Computed values

Calculations on the band of the O-H stretch of weakly hydrogen-bonded OH bonded to Si (the higher in wavenumber of 2 such; 2 modes per cell) at the reacting site before the step O-H* + Ru(EtCp)(dmpd) → O-Ru(dmpd)* + EtCpH (dmpd = 2,4-dimethylpentadienyl) on Q³ α-cristobalite SiO2(101) surface (4.9 SiOH nm⁻²) (supercell cross-section 1.6 nm²) with PBEsol (remark: not checked against measurements; rough, from few k-points) yield an infrared intensity (per cell, summed over both in-plane directions) of 790 km/mol.